First-principles data

Calculations on Cl_O-Si_Al in α-aluminum oxide (R-3c, no. 167) (charge -1, spin 1/2, about C1 symmetry, nucleus: O with 3 Al at 1.82 to 1.88 Å and 1 Si at 2.03 Å, 2.03 Å from the atom with the most spin) with DD-PBE0 on HSE06 geometries yield an isotropic ¹⁷O hyperfine constant A_iso of -42.7 MHz, an A_dip(¹⁷O) (A∥ = A_iso + 2A_dip) of -8.65 MHz, a ¹⁷O CQ of -2.11 MHz and an atomic spin population (Voronoi partitioning) of 0.058 electrons.